Computed values

the (100) Al4Ca surface (No. 139) (8.6 Å thick film) was studied in DFT-HSE06 (remark: doubtful: it includes the strain energy of another functional's geometry), where its surface energy equals 0.9 J m⁻².

the (10-10) LaNi3Si2 surface (No. 194) (6.8 Å thick film) was studied in DFT-r2SCAN, where its surface energy equals 1.9 J m⁻².

the (010) Sc2Se3 surface (No. 70) (5.4 Å thick film) was studied in DFT-r2SCAN, where its surface energy equals 0.5 J m⁻².

the (110) H6IrNaPb surface (No. 216) (5.2 Å thick film) was studied in HISS (remark: doubtful: it includes the strain energy of another functional's geometry), where its surface energy equals 0.2 J m⁻².

Within vdW-DF3-opt1, the (11-20) Au3Sr surface (No. 166) (4.7 Å thick film) (remark: doubtful: it includes the strain energy of another functional's geometry) is found to have a surface energy of 0.9 J m⁻².

Within MACE-MPA-0 (machine-learned potential), the (11-20) surface of Ag6InAl (R-3) (11.5 Å film) is found to have a surface energy of 0.6 J m⁻².

The (110) surface of Li2CaI4 (C2/m) (13.0 Å film) was studied in PET-OMat-S (machine-learned potential), where its surface energy equals 0.1 J m⁻².

the (010) AsPRh surface (No. 14) (11.8 Å thick film) was studied in PET-OMAD-S (machine-learned potential), where its surface energy equals 1.5 J m⁻².

the (110) B6Yb surface (No. 221) (11.6 Å thick film) was studied in N12 (remark: doubtful: it includes the strain energy of another functional's geometry), where its surface energy equals 3.2 J m⁻².

The (0001) surface of In2Se (P63/mmc) (5.6 Å film) was studied in r2SCAN+SOC, where its surface energy equals 0.2 J m⁻².

the (10-10) Bi2Hg surface (No. 164) (11.7 Å thick film) was studied in HISS+SOC (remark: doubtful: it includes the strain energy of another functional's geometry), where its surface energy equals 0.3 J m⁻².

Within DFT-PBEsol, the (010) Al4As2InSb3 surface (No. 8) (8.5 Å thick film) is found to have a surface energy of 0.6 J m⁻².

the (101) As5Cu6Sr2 surface (No. 139) (4.1 Å thick film) was studied in DFT-r2SCAN, where its surface energy equals 0.8 J m⁻².

Within TM, the (010) Ir2Rh3 surface (No. 11) (7.6 Å thick film) (remark: doubtful: it includes the strain energy of another functional's geometry) is found to have a surface energy of 3.3 J m⁻².

Within DFT-HSE06, the (10-10) AuSbYb surface (No. 186) (4.0 Å thick film) (remark: doubtful: it includes the strain energy of another functional's geometry) is found to have a surface energy of 0.8 J m⁻².

the (10-10) GeHf6Sn2 surface (No. 189) (19.6 Å thick film) was studied in DFT-PBEsol, where its surface energy equals 2.0 J m⁻².